{"formula": "tetragonal ordered Sc0.75Ga0.25N", "sg": "I4/mmm", "case": "under 10 GPa pressure", "xc": "HSE12s", "calculated band gap E_g [eV]": 1.73}
{"formula": "monoclinic NiPd8RuV2", "sg": "C2/m", "case": "uniaxial strain ε = +1.6% along [010]", "xc": "HSE06", "calculated band gap E_g [eV]": 0.00}